monoclinic GaPt2Si (space group P21/m), neutral missing Si atom, 32-atom cell / DFT-HSE06 / density of states within about 0.4 eV of the Fermi energy: 0.231 states/eV per atom
Ag3AuSn4Sb4 (space group P-43m) / MACE-MPA-0 (machine-learned potential) / volume: 27.2 Å³/atom
tetragonal Ga3BP4 (space group P-4m2), Cd incorporated on the Ga sublattice (site 2 of 2), 1 in 12 / DFT-r2SCAN (remark: doubtful) / net μ_spin per cell: 0.278 μB / largest single-site spin moment (m_max): 0.036 μB
cubic Ag3CrSe4 (space group P-43m) / DFT-PBEsol / density of states within about 0.4 eV of the Fermi energy: 0.468 states/eV per atom / spin polarisation of the electronic states near the Fermi level: 55.30 % / largest single-site spin moment (m_max): 1.477 μB
triclinic W3Ta2S8Se2 (space group P1), vanadium incorporated on the Ta sublattice (site 2 of 2), 1 in 4 / DFT-r2SCAN / density of states within about 0.4 eV of the Fermi energy: 0.240 states/eV per atom
monoclinic K3BP2 (space group C2/c) / DFT-PBEsol / ΔEf: -0.37 eV/atom
CoTi, (001) film, about 8 Å thick, with Ir for the outermost Co / HSE12 / computed VBM–CBM gap: 0.00 eV
trigonal TcCoCl6 (space group P-31m), neutral Tc antisite on the Cl site, 24-atom cell / r²SCAN+rVV10 (remark: doubtful) / net μ_spin per cell: 8 μB